First-principles data

compound & symmetry & case & theory & remark & formation energy [eV] \\
\hline
Ti-Ta-W compound TiTa$_2$W$_5$ & I4/mmm, tetragonal & neutral W vacancy (next to 8 W), relative to the pure elements, supercell of 32 atoms & HSE06 & doubtful: it includes the strain energy of another functional's geometry & 5.47 \\